Within ωB97M-V/C-PCM//B3LYP-D4, the aqueous cleavage of the Ge-S bond of Ge(OH)3-SGeH3 (a cluster model of sulfur-passivated germanium) by water (3 further explicit waters, in pure water, associative path) (remark: this method missed its lab check; the change with temperature is unreliable) is found to have a log10 of the per-bond transition state theory rate in s⁻¹ at 80 °C in pure H2O of -2.5 and a log10 of the per-bond transition state theory rate in s⁻¹ at 160 °C in pure H2O of -1.6.

Within r²SCAN+rVV10, the 13-cation-layer unsupported (110) slab of anatase TiO2 (space group I41/amd) (bare) (remark: not checked against measurements) is found to have a layer-averaged bond length for cation layer 7 (layer 1 outermost, both faces averaged) of 1.942 Å.

B at the Ru(0001)/N-terminated WC-type TaN(0001) coincidence interface (one solute atom per 1.01 nm², matched at 16:13 surface cells, rotated by 13.9°, TaN strained by 2.2% and 2.2%) was studied in DFT (r2SCAN) (remark: this method missed its lab check; an idealized interface, with no sites tried inside the TaN; the fracture surfaces are metastable), where its solute-induced change in the work of separation per solute atom in the Rice-Wang model, solute on the Ru side after fracture (negative = embrittling) equals -0.40 eV and its ΔW_sep per unit area, solute staying with the Ru slab on separation equals -0.06 J/m^2.

Within rev-vdW-DF2, *CH3CH2CH2 → *CH3CHCH2 + *H on the N/Ti-terminated TiN(100) facet (remark: not checked against measurements) is found to have an energy of reaction with all species adsorbed separately of 0.72 eV.

the gas-phase ion-pair formation e⁻ + HfCpBr2 → HfBr2⁺ + Cp⁻ + e⁻ was studied in PBE0-D3(BJ)//ωB97X-D3(BJ) (remark: not checked against measurements), where its thermochemical threshold E_th(0 K) equals 10.29 eV.

The reaction HfCp2Me2 → Hf(C5H5)2Me* + Me* (HfCp2Me2 = bis(cyclopentadienyl)dimethylhafnium) at a full inhibitor layer of 3-hexyne (bound by hexyne → C6H9* + ½ H2; 3.4 per nm²) on clean (110) surface of tungsten (1.48 nm² cell, gas at 10 Pa) was studied in transition-state theory on rev-vdW-DF2//r²SCAN+rVV10 (remark: not checked against measurements; a product has no bond to the surface, and might desorb; with estimated vibrations), where its log10(k_rev/s⁻¹) at 250 °C equals -1.3.

Within RPBE//rev-vdW-DF2, the conversion of adsorbed CH2C(O)CC(CH)O and adsorbed oxygen into adsorbed CH2C(O)CC(C)O and adsorbed OH on Mo(110) is found to have a ΔE‡ from the separately adsorbed reactants of 1.37 eV.

Within DFT (r2SCAN), an O atom (bonded to 3 In; 2.72 Å from the defect) at an O vacancy holding one H (charge -1; as H on metal; the missing O was bonded to 3 In and 1 Ga; nearest metals In at 2.1 Å, Ga at 2.2 Å, In at 2.5 Å, In at 2.7 Å and In at 3.7 Å) in amorphous In-Ga oxide (In:Ga = 3:1) (remark: such values missed their lab check; a learned potential made the glass; it may ionize in a larger cell; metals trap two of the electrons, and in HSE06 such forms are almost never as stable as charge +1) is found to have a NQCC C_Q for ¹⁷O of 5.50 MHz and a quadrupolar asymmetry of 0.31.

A surface Al atom (bonded to 3 O, and to N of the adsorbate; 0.3 Å above the adsorbate-free surface's top heavy atom; one of 3 alike) beside intact adsorbed Hf(NEtMe)4 on pristine α-Al2O3(0001) (coverage 0.73 per nm²) was studied in HSE06 ΔSCF on r²SCAN+rVV10 geometries (remark: its lab check passed, but had no case like this), where its Al 2p3/2 binding energy shift relative to the substrate peak equals -0.64 eV.

Within transition-state theory on ωB97M-V//r²SCAN+rVV10, the reaction O-H* + Ru(EtCp)(NC4H4) → O-Ru(EtCp)* + pyrrole (Ru(EtCp)(NC4H4) = (ethylcyclopentadienyl)(pyrrolyl)ruthenium) at a full inhibitor layer of bis(dimethylamino)dimethylsilane (bound by SiMe2(NMe2)2 + H* → SiC4H12N* + C2H7N; 2.1 per nm²), less one molecule per cell, on amorphous SiO2 with 4.1 OH/nm² (1.45 nm² cell, gas at 10 Pa) (remark: not checked against measurements; one patch of a glass that a learned potential made; the reference layer relaxed to a lower form; the slab has a lower form; with estimated vibrations) is found to have a k_B T² d ln k_des/dT for the gaseous product at 250 °C of 1.06 eV and a log10(k_des/s⁻¹) of the gaseous product at 250 °C of 7.4.

Within optB88-vdW//rev-vdW-DF2, the reaction CH3O* → CH3* + O* on Co(0001) (remark: not checked against measurements) is found to have an energy of reaction with all species adsorbed separately of -0.39 eV.

Al-Y divacancy in Al2Y (Fd-3m) was studied in PBEsol + transition-state theory with r²SCAN vibrations (remark: the same calculation in r2SCAN missed its lab check on diffusion in compounds), where its log10(D_defect / cm² s⁻¹) at 300 °C equals -9.5.

Within DD-RSH-CAM, H in an interstitial position in 2H-WS2 is found to have a shortest H–S bond length, q = 0 of 1.41 Å and a shortest H–S bond length, q = -1 of 1.47 Å.

Within ωB97M-V/SMD//B3LYP-D4 with no outer waters, [Ge(C2H3O2)(OH)5]2− in water (octahedral, singlet, ligand bound by 1 carboxyl O; ligand, in any protonation state: acetate) is found to have an intrinsic atomic orbital (IAO) charge of the Ge atom of 1.64 e, an intrinsic atomic orbital charge on the acetate ligand of -0.71 e, an average OH ligand charge (IAO) of -0.59 e and a partial charge on the most positive H atom from intrinsic atomic orbital analysis of 0.378 e.

atomic H adsorbed on Al-terminated θ-CuAl2(001) precovered with 10.9 F per nm² (1.46 nm² cell) was studied in r²SCAN+rVV10//rev-vdW-DF2 (remark: the same calculation in rev-vdW-DF2 missed its lab check on clean surfaces; the surface itself rearranges; the layer has a lower arrangement that the search missed; the search may have missed a lower arrangement of the layer; may include a further rebuilding of the surface), where its formation energy with H2(g) as the reference state equals -0.46 eV and its change in adsorption energy relative to the clean surface (positive = weaker binding) equals -0.39 eV.

Within HSE06-D3(BJ)//r²SCAN+rVV10, the reaction N-H* + SiH4 → N-SiH3* + H2 on amorphous Si3N4 surface with 4.3 NH2 nm⁻² and 4.3 NH nm⁻² (1.16 nm² cell) (remark: not checked against measurements; its edge-sharing tetrahedra may be unusually reactive; one patch of a glass that a learned potential made; the slab has a lower form) is found to have an energy change of reaction from isolated reactants to adsorbed products of -0.74 eV, a ΔE, separated reactants → separated products of -0.63 eV and a desorption energy of the gaseous by-product of 0.11 eV.